formula; space group; method; elastic Debye temperature [K]
V2WGe6; C222; MACE-MPA-0 (machine-learned potential); 470.7
Ta2Mo4RuIr; Pmmm; PET-OMat-S (machine-learned potential); 360.7